Crystal & Case & Functional & Remark & Electric quadrupole coupling constant C_Q of the O-17 nucleus [MHz] & EFG tensor asymmetry \\
\hline
amorphous InGaZnO4 (cooled at 3 K/ps) & O atom (bonded to 2 In and 2 Ga at 1.85 to 2.52 Å), defect-free, quenched sample 4 & r²SCAN & such values missed their lab check; a learned potential made the glass; the sign means little, as η is near 1 & -2.10 & 0.99 \\